Hf3TiPd2 (space group P4mm), (110) surface, 9.1 Å film by DFT-r2SCAN → vacuum work function 3.91 eV